First-principles data

- intermetallic GdMgPt (space group P-62m, #189): DFT (r2SCAN) reflectivity at 450 nm 47 %, reflectivity at 550 nm 58 %, reflectivity at 633 nm 58 %, reflectivity at 650 nm 56 %
- intermetallic Rh5Ir4 (space group I4/mmm, #139): DFT (r2SCAN) reflectivity at 450 nm 77 %, reflectivity at 550 nm 80 %, reflectivity at 633 nm 79 %, reflectivity at 650 nm 79 %
- intermetallic NiCu4Zn3 (space group Immm, #71): DFT (r2SCAN) reflectivity at 450 nm 54 %, reflectivity at 550 nm 69 %, reflectivity at 633 nm 71 %, reflectivity at 650 nm 72 %
- Ba2CaPt4Sb3 (barium calcium platinum antimonide) (space group P-4m2, #115): r2SCAN+rVV10 reflectivity at 450 nm 37 %, reflectivity at 550 nm 43 %, reflectivity at 633 nm 53 %, reflectivity at 650 nm 53 %
- Ag6Au3In2 (space group C2/m): DFT (r2SCAN) reflectivity at 450 nm 66 %, reflectivity at 550 nm 75 %, reflectivity at 633 nm 84 %, reflectivity at 650 nm 85 %
- Ni2IrTe6 (nickel iridium telluride) (space group C2/m, #12): r2SCAN+rVV10 reflectivity at 450 nm 51 %, reflectivity at 550 nm 58 %, reflectivity at 633 nm 60 %, reflectivity at 650 nm 60 %
- Cu3Ag (space group P4/mmm): DFT (r2SCAN) reflectivity at 450 nm 60 %, reflectivity at 550 nm 68 %, reflectivity at 633 nm 78 %, reflectivity at 650 nm 81 %
- CaRu2Si2 (space group I4/mmm): DFT (r2SCAN) reflectivity at 450 nm 40 %, reflectivity at 550 nm 49 %, reflectivity at 633 nm 48 %, reflectivity at 650 nm 49 %